According to DFT-HSE06, a thin (100)-oriented layer of Cr5Mn (≈13-Å-thick layer, film plane {100} in the underlying cubic frame, outermost Cr exchanged for Mo) has a theoretical E_gap of 0.00 eV.
According to DFT-HSE06, chalcopyrite CuGaSe2 (space group I-42d) has a theoretical largest Eg near the Fermi energy of 1.354 eV and a theoretical E_gap (HOMO-LUMO) of 1.354 eV. When it is measured, the band gap is 1.68 eV (chalcopyrite, 300 K).
At the mBEEF level, BaGa4 (space group I4/mmm) (remark: doubtful) shows an electronic density of states near the Fermi level (within about 0.4 eV) of 0.257 states/eV per atom.
According to PET-MAD-S 1.6 (machine-learned potential), CaCu2Ge (space group P63/mmc) has a wavenumber of the lowest-lying optical phonon at the Brillouin zone centre (negative if imaginary) of 45.88 cm-1.